According to r2SCAN, Ti₂NbTl intermetallic (space group P4/mmm, no. 123) (temperature: 300) has a four-phonon (4ph) share of scattering among the phonons responsible for heat transport at 300 K from the Peierls–Boltzmann equation in r2SCAN of 6.4 % and a MFP below which phonons contribute 50% of κ_lat at 300 K (r²SCAN, BTE) of 41.0 nm.
According to r2SCAN, MgTiNi intermetallic (space group P4/nmm, no. 129) (temperature: 300) has a four-phonon (4ph) share of scattering among the phonons responsible for heat transport at 300 K from the Peierls–Boltzmann equation in r2SCAN of 7.0 % and a MFP below which phonons contribute 50% of κ_lat at 300 K (r²SCAN, BTE) of 7.2 nm.